Computed values

O vacancy with 2 N in place of 2 O beside it near the interface of Al2O3 on cation-terminated In0.5Ga0.5As(001), 0.1 Å inside In0.5Ga0.5As from interface 1, the cation-terminated top In0.5Ga0.5As (001) surface capped by Al2O3 by HISS (remark: one site in one model; one charge is only metastable; the same calculation in HSE06 missed its lab check) → transition level above valence band of In0.5Ga0.5As (+2/+1) -0.36 eV, transition level above valence band of In0.5Ga0.5As (+2/0) -0.42 eV, transition level above valence band of In0.5Ga0.5As (+1/0) -0.48 eV
P vacancy with added F near the interface of pseudomorphic In0.5Ga0.5As on InP(001), 2.3 Å from interface 1 on the InP side by HISS (remark: one site in one model; includes a wider rearrangement of the stack; the same calculation in HSE06 missed its lab check) → transition level above valence band of In0.5Ga0.5As (+2/0) 0.47 eV